First-principles data

With r²SCAN with HSE06's shift, we obtain for amorphous 43.1In₂O₃·46.2SnO₂·10.8Ga₂O₃ (remark: a learned potential made the glass) an index of refraction at 633 nm of 2.100.